According to PBE, As4BIn4P [I4mm] has a formation energy of 0.20 eV atom⁻¹. According to PBEsol, Hg2Mg5O7 [R-3m] has a formation energy of -2.02 eV atom⁻¹.